A (110)-oriented surface of tetragonal GdMoO$_4$ (I4$_1$/amd, tetragonal) (terminated by half a plane of O, with half a plane of GdMo, half a plane of O and 2 O beneath, from the bulk band edges) was studied in r2SCAN+U, where its conduction band minimum below the vacuum level equals 4.23 eV.

Within r2SCAN with HSE06 band edges, a Si$_\text{N}$ center in beta-strontium cyanamide (remark: further charges may be stable) is found to have a zero-phonon line for hole capture in charge state -1 of 2.55 eV, a Franck–Condon shift for hole capture at charge -1 of 0.80 eV, a mean phonon energy E$_{ph}$ for capture of a hole by the -1 charge state of 63 meV, a classical NMP hole-capture barrier (initial charge state -1) of 0.97 eV, a photoluminescence peak energy for radiative recombination of a valence-band hole with the defect in charge state -1 of 1.75 eV and a full width at half maximum of the emission band at 300 K for hole capture at charge -1 of 0.58 eV.